Calculated properties

When In2La3 (Immm) (-1.2% biaxial strain parallel to (010)) is calculated with r2SCAN, the minimum optical phonon frequency ω_min at the Γ point (imaginary modes negative) is -25.89 cm⁻¹.

When PbMgK2Te4 (I-42m) is calculated with PET-OMAD-S (machine-learned potential), the formation energy is -0.66 eV atom⁻¹.

When TiCuGaAl (Pmmm) is calculated with HSE12s, the computed E_g is 0.00 eV.

We ran WC on Pb2Y (Cmcm) (+1.5% biaxial strain parallel to (100)) (remark: doubtful) and found that its mean density of states in a window of roughly ±0.2 eV centred on E_F is 0.480 states/eV per atom.

When ordered GeS0.5Se1.5 (Pm) is calculated with HSE06+D3(BJ), the computed minimum vertical band gap is 0.660 eV.

When ordered LiTa0.5Nb0.5O3 (Amm2) is calculated with TASK (remark: doubtful), the CBM effective mass is 3.38 m₀.

When SrAs2SeS3 (P1) is calculated with MS-PBEl, the SrAs2S4–SrAs2Se4 mixing energy (P1 endmembers as reference) is -6.270 meV per atom.

We ran r²SCAN-L on PtSnO4 (I4_1md) and found that its harmonic average of the effective mass of holes over crystal directions is 2.173 m₀.

When LiCsTeBr5Cl (P1) is calculated with PET-OMAD-S (machine-learned potential), the average volume per atom is 36.7 Å³/atom.

When Pb4GeCSn2 (R3m) is calculated with HSE06, the formation energy is 0.64 eV atom⁻¹.

We ran HSE06 on Pt6TiZn (P4/mmm) and found that its average volume per atom is 14.8 Å³/atom.

We ran rVV10 on Ge2S3 (R-3) (remark: without LO-TO splitting) and found that its highest Γ-point phonon frequency is 274 cm⁻¹.